ordered Si0.5Sn0.5 in P-3m1, No. 164 by HSE06 → a 4.238 Å, c-axis length 13.88 Å, density 4.517 g cm⁻³, mean NN distance 2.533 Å, shortest distance between non-H atoms 2.341 Å
Ag1 Cd2 In1 S4 in Cm, No. 8, Br_S (next to 1 Ag, 1 Cd and 2 In), 1 in 16 by r²SCAN → a 15.11 Å, unit-cell parameter b 4.229 Å, c-axis length 7.182 Å, average of the 4 shortest interatomic distances from the doping site 2.886 Å, ΔV_atom/V_atom 2.437 %
Si3 Ti5 in I4/mcm, No. 140, Ge_Si (10-fold site), 1 in 12 by r²SCAN → a 6.548 Å, c-axis length 11.46 Å, average of the 10 shortest interatomic distances from the doping site 2.752 Å, ΔV_atom/V_atom 0.326 %
Al3PAsSb in C222, N substituting for As, 25% N by HSE06 → a 5.677 Å, unit-cell parameter b 16.80 Å, c-axis length 5.675 Å, average of the 4 shortest interatomic distances from the doping site 2.023 Å, ΔV_atom/V_atom -6.127 %
Al2 La1 Mg1 Pt4 in R-3m, No. 166 by r²SCAN → a 4.290 Å, c-axis length 26.91 Å
Ni5 Pd4 in I4/mmm, No. 139 by PBEsol → a 7.754 Å, c-axis length 3.705 Å, density 10.72 g cm⁻³, mean NN distance 2.492 Å, mean separation ⟨d⟩ between nickel and its 12 closest neighbors 2.572 Å
Fe1 La2 Na1 O6 in R-3, No. 148 by r²SCAN → a 5.673 Å, c-axis length 13.18 Å
B2 Ge1 V5 in Fmmm, No. 69, Zn_Ge, 1 in 4 by r²SCAN → a 8.186 Å, unit-cell parameter b 8.187 Å, c-axis length 10.83 Å, average of the 10 shortest interatomic distances from the doping site 2.536 Å, ΔV_atom/V_atom 0.163 %
CdZn6O7 in Imm2, Cu substituting for Zn (site 3 of 3), 1 in 12 by r²SCAN → a 3.292 Å, unit-cell parameter b 23.36 Å, c-axis length 4.471 Å, average of the 4 shortest interatomic distances from the doping site 1.970 Å, ΔV_atom/V_atom -0.423 %
KNa2SbCl6 in R3, Pb substituting for Na (site 1 of 2), 1 in 8 by PBEsol → a 7.289 Å, c-axis length 18.65 Å, average of the 6 shortest interatomic distances from the doping site 2.924 Å, ΔV_atom/V_atom 1.696 %
Au2 Ir1 Sc1 in P4/mmm, No. 123 by r²SCAN → a 3.973 Å, c-axis length 4.207 Å
KNaLaTaO5 in P4/nmm, Nb substituting for Ta, 1 in 4 by HSE06 → a 5.798 Å, c-axis length 8.318 Å, average of the 5 shortest interatomic distances from the doping site 1.925 Å, ΔV_atom/V_atom -0.118 %
C15 TmIr2, Zr_Tm, 1 in 8 by PBEsol → a 7.444 Å, average of the 16 shortest interatomic distances from the doping site 3.093 Å, ΔV_atom/V_atom -0.582 %
Hf1 In2 Pt4 Sc1 in P-6m2, No. 187, Ti_Hf, 1 in 4 by r²SCAN → a 4.467 Å, c-axis length 8.557 Å, average of the 8 shortest interatomic distances from the doping site 2.892 Å, ΔV_atom/V_atom -0.576 %
Au4 Ba2 Ga3 Sb1 in P-4m2, No. 115, Sn_Sb, 1 in 4 by r²SCAN → a 4.778 Å, c-axis length 10.44 Å, average of the 4 shortest interatomic distances from the doping site 2.772 Å, ΔV_atom/V_atom -0.220 %
Ir1 Pd1 Sn1 Zn1 in I-4m2, No. 119 by r²SCAN → a 4.156 Å, c-axis length 7.202 Å
monoclinic Nb6C5 in C2/m, No. 12, Na_Nb (site 1 of 2), 1 in 18 by r²SCAN → a 5.496 Å, unit-cell parameter b 9.487 Å, c-axis length 5.489 Å, average of the 5 shortest interatomic distances from the doping site 2.337 Å, ΔV_atom/V_atom 0.580 %
La6Ag2Zn in P-3m1 by r²SCAN → a 5.531 Å, c-axis length 10.36 Å, density 6.742 g cm⁻³, mean NN distance 3.197 Å, smallest interatomic separation 3.154 Å
Au2 Ba1 S4 Sn1 in I222, No. 23, O_S, 1 in 16 by r²SCAN → a 6.494 Å, unit-cell parameter b 8.050 Å, c-axis length 8.131 Å, average of the 2 shortest interatomic distances from the doping site 2.037 Å, ΔV_atom/V_atom -0.899 %
Fe1 Mn1 Ni3 Pd3 in P4mm, No. 99, Cu_Mn, 1 in 4 by PBEsol → a 3.717 Å, c-axis length 7.207 Å, average of the 12 shortest interatomic distances from the doping site 2.648 Å, ΔV_atom/V_atom -0.445 %
Sn4Ge4S3Se5 in Pm, Cl substituting for Se (site 4 of 5), 1 in 10 by r2SCAN+rVV10 → a 9.153 Å, unit-cell parameter b 3.843 Å, c-axis length 11.10 Å, average of the 3 shortest interatomic distances from the doping site 2.880 Å, ΔV_atom/V_atom -0.301 %
TaIr5 in Cmmm by r²SCAN → a 3.883 Å, unit-cell parameter b 11.64 Å, c-axis length 3.891 Å
L12 TiAl3, Pt_Al, 1 in 24 by r²SCAN → a 3.950 Å, average of the 12 shortest interatomic distances from the doping site 2.770 Å, ΔV_atom/V_atom -0.500 %
O4 Ti3 in I4/mmm, No. 139, S_O (4-fold site), 1 in 20 by r²SCAN → a 4.154 Å, c-axis length 8.341 Å, average of the 4 shortest interatomic distances from the doping site 2.290 Å, ΔV_atom/V_atom 3.740 %
ordered GaP0.4As0.4Sb0.2 in C2, No. 5, Si_Ga (next to 2 As and 2 P), 1 in 15 by r²SCAN → a 12.67 Å, unit-cell parameter b 5.651 Å, c-axis length 8.991 Å, average of the 4 shortest interatomic distances from the doping site 2.362 Å, ΔV_atom/V_atom 0.279 %
ordered HfSSe0.5Te0.5 in Pm, No. 6 by r2SCAN+D3(BJ) → a 6.350 Å, unit-cell parameter b 3.731 Å, c-axis length 6.446 Å
Mg1 O4 V2 in I41/amd, No. 141, Au_V, 1 in 8 by r²SCAN → a 5.929 Å, c-axis length 8.665 Å, average of the 6 shortest interatomic distances from the doping site 2.371 Å, ΔV_atom/V_atom 3.414 %
Cr1 Ir5 in Amm2, No. 38 by PBEsol → a 4.303 Å, unit-cell parameter b 2.705 Å, c-axis length 14.04 Å, density 20.58 g cm⁻³, mean NN distance 2.642 Å, smallest interatomic separation 2.630 Å
Co1 Ir1 Pt1 in I4mm, No. 107, Ni_Ir, 1 in 18 by r²SCAN → a 2.695 Å, c-axis length 11.17 Å, average of the 12 shortest interatomic distances from the doping site 2.651 Å, ΔV_atom/V_atom -0.409 %
Mg3 Pb4 S3 Se4 in Cm, No. 8 by r²SCAN → a 7.020 Å, unit-cell parameter b 4.053 Å, c-axis length 24.02 Å
Ca2 Pd3 Pt1 Si4 in C222, No. 21, Al_Si (site 3 of 3), 1 in 12 by r²SCAN → a 5.851 Å, unit-cell parameter b 5.888 Å, c-axis length 10.16 Å, average of the 5 shortest interatomic distances from the doping site 2.517 Å, ΔV_atom/V_atom 0.689 %
Ag1 Al1 O2 in Pna21, No. 33, In_Al, 1 in 8 by HSE06 → a 5.527 Å, unit-cell parameter b 7.023 Å, c-axis length 5.463 Å, average of the 4 shortest interatomic distances from the doping site 2.027 Å, ΔV_atom/V_atom 3.160 %